CsTlCaO3 (C2/c) | r2SCAN | ion-clamped dielectric constant (r²SCAN) 4.02
rhombohedral Al1 Ga1 O6 Zn3 (R3m, no. 160) | r2SCAN | max. principal κL (300 K, BTE, r2SCAN) 15.93 W/mK
wurtsalt ZnZrN2 (P3m1, no. 156) | Boltzmann equation in the hybrid HSE06 | off-diagonal share of the lattice thermal conductivity at 300 K in an HSE06 BTE calculation 2.48 % | HSE06 Boltzmann-transport lattice thermal conductivity anisotropy (highest/lowest direction) at 300 K 1.07 | smallest principal value of the HSE06 BTE lattice thermal conductivity tensor at 300 K 8.87 W/mK | average fractional linewidth Γ/ω at T = 300 K from the HSE06 phonon BTE 2.99 % | Tr(κph)/3 at 300 K at the HSE06 level 9.27 W/mK
Ag2B2Te3Se (C2) | Boltzmann equation in r2SCAN | r2SCAN BTE coherent share of κ_lat at 300 K 21.61 % | r2SCAN Boltzmann-transport lattice thermal conductivity anisotropy (highest/lowest direction) at 300 K 1.37 | 300 K lattice thermal conductivity (LTC) in the lowest-κ direction from r2SCAN Boltzmann transport calculations 0.61 W/mK | average phonon broadening relative to mode frequency at 300 K from the BTE with the r2SCAN functional 4.45 % | directionally averaged lattice contribution to the thermal conductivity at 300 K (DFT, r2SCAN) 0.752 W/mK
orthorhombic B1 Ho2 Pt8 (Amm2, no. 38) | r2SCAN | r2SCAN plasma frequency 3.95 eV | r2SCAN square-wire resistivity ρ (w = 8 nm, T = 300 K) 26.7 μΩ·cm | phonon-limited resistivity at 77 K from the Ziman formula (r2SCAN) 6.71 μΩ·cm | electron transport lifetime τtr at 300 K (Drude model, r2SCAN) 9.7 fs | r2SCAN relative temperature coefficient of the electron-phonon resistivity, d(ln ρ)/dT, at 300 K 0.348 % per K | resistivity ratio of the least conductive to the most conductive direction at the r2SCAN level 3.28
tetragonal Fe2 Zn1 (I4/mmm, no. 139) | r2SCAN+rVV10, from the optical spectrum | free-carrier plasma energy 6.72 eV
monoclinic Cs1 S2 Sb1 (P2_1/c, no. 14) | HSE06+D3 | net magnetization 0.00 μB per atom
orthorhombic Se5 Ti1 (Cmcm, no. 63) | r2SCAN+rVV10 | ΔEf -0.65 eV atom⁻¹